Calculated properties

Formula	Space group	System	Functional	Remark	DOS within ~0.4 eV of EF [states/eV per atom]
Mg5Sc4	#139	neutral Mg-site vacancy (next to 6 Mg and 6 Sc), 27 atoms/cell	DFT-HSE06	doubtful: the average over energy may be far from the value at the Fermi level itself, and can even change the other way	0.700